HSE predicts that Ba2LaTaO6 (P21/c, #14) (biaxial ε_∥ = +1.2%, (010) plane) has a volume per atom of 16.3 Å3/atom.